DFT results

rev-vdW-DF2 gives the reaction Ru(dmbd)(CO)3* → Ru(CO)3* + dmbd* on Ru(10-15) precovered with 1.2 dmbd per nm² (1.69 nm² cell, dmbd: 2,3-dimethylbutadiene) (remark: this method missed its lab check on clean surfaces' barriers) an apparent activation energy relative to the gas-phase reactant of -3.88 eV.